First-principles data

Compound, Case, Method, Remark, Result
amorphous phase of In-Ga-Zn-O with 3:1:1 cation stoichiometry, "O atom (bonded to 1 In, 1 Ga and 1 Zn; 3.11 Å from the defect) at an O vacancy holding one H (charge -1; as H on metal; the missing O was bonded to 2 In and 2 Zn; nearest metals Zn at 1.7 Å, Zn at 1.9 Å, In at 2.4 Å, Zn at 2.5 Å and Ga at 3.2 Å)", r2SCAN meta-GGA, "such values missed their lab check; a learned potential made the glass; it may ionize in a larger cell; metals trap two of the electrons, and in HSE06 such forms are almost never as stable as charge +1; includes a lasting rearrangement of the glass", quadrupole coupling C_Q of ¹⁷O 3.97 MHz; field-gradient asymmetry η 0.79
amorphous ternary oxide containing indium and gallium in a mole ratio of 1 to 5, "O atom (bonded to 1 In and 2 Ga; 2.49 Å from the defect) at an O vacancy holding one H (charge -1; as H on metal; the missing O was bonded to 1 In and 2 Ga; nearest metals Ga at 1.4 Å, Ga at 1.6 Å, In at 2.4 Å, Ga at 2.8 Å and Ga at 3.4 Å)", HSE06 on r2SCAN geometries, "such values missed their lab check; a learned potential made the glass; metals trap two of the electrons, and in HSE06 such forms are almost never as stable as charge +1", quadrupole coupling C_Q of ¹⁷O -5.30 MHz